First-principles data

We ran PBE0-D3(BJ) on the gas-phase reaction Nb(OiPr)5 + H2O → Nb(OH)(OiPr)4 + iPrOH and found that its modulus of the imaginary harmonic frequency of the transition structure is 840 cm^-1, its R$_{TS}$(O-H) for bond breaking is 1.218 Å, its R$_{TS}$(Nb-O) for bond breaking is 2.193 Å, its d$_{TS}$(O-H), forming bond is 1.191 Å and its d$_{TS}$(Nb-O), forming bond is 2.230 Å.
We ran PBE0-D3(BJ) on the gas-phase reaction HfEt(NMe2)3 → HfH(NMe2)3 + C2H4 and found that its modulus of the imaginary harmonic frequency of the transition structure is 255 cm^-1, its R$_{TS}$(C-H) for bond breaking is 1.814 Å, its R$_{TS}$(Hf-C) for bond breaking is 2.572 Å and its d$_{TS}$(Hf-H), forming bond is 1.905 Å.
We ran PBE0-D3(BJ) on the gas-phase reaction vtms → SiH(CH3)3 + C2H2 (vtms: vinyltrimethylsilane, SiC5H12) and found that its magnitude of the imaginary vibrational wavenumber at the saddle point is 409 cm^-1, its r(C···H) of the scissile bond in the transition structure is 1.281 Å, its r(Si···C) of the scissile bond in the transition structure is 3.042 Å and its d$_{TS}$(Si-H), forming bond is 1.647 Å.
When the gas-phase reaction Se(OiPr)2 + NH3 → Se(NH2)(OiPr) + iPrOH is calculated with ωB97M-V, the modulus of the imaginary harmonic frequency of the transition structure is 278 cm^-1, the R$_{TS}$(N-H) for bond breaking is 1.529 Å, the R$_{TS}$(Se-O) for bond breaking is 2.054 Å, the d$_{TS}$(O-H), forming bond is 1.046 Å and the d$_{TS}$(Se-N), forming bond is 2.082 Å.
When the gas-phase reaction AlH2(OiPr) → AlH2(OH) + propene is calculated with PBE0-D3(BJ), the modulus of the imaginary harmonic frequency of the transition structure is 1812 cm^-1, the R$_{TS}$(C-H) for bond breaking is 1.326 Å, the R$_{TS}$(O-C) for bond breaking is 1.994 Å and the d$_{TS}$(O-H), forming bond is 1.319 Å.